Formula; System; Method; Length of the shortest hafnium–oxygen bond [Å]; Length of the longest hafnium–oxygen bond [Å]; Interatomic distance of the Hf-O bond (substrate to adsorbate) [Å]
hydroxylated monoclinic HfO2(-111) slab carrying 2.3 terminal OH groups, 2.3 bridging OH groups and 2.3 H2O molecules per square nanometer of surface; "surface Hf atom (bonded to 6 O, and to O of the adsorbate; 2.0 Å below the adsorbate-free surface's top heavy atom) beside intact adsorbed Mo(CO)6, surface concentration Γ = 0.76 nm⁻²"; r2SCAN+rVV10; 2.00; 2.20; 2.58